Computed values

tetragonal CaAg2Ge2 in No. 139, compare: mixture | GGA-PBEsol | E_g (PBEsol): 0.00 eV
hexagonal Sc2Ni12P7 in No. 174, compare: mixture | GGA-PBEsol | E_g (PBEsol): 0.00 eV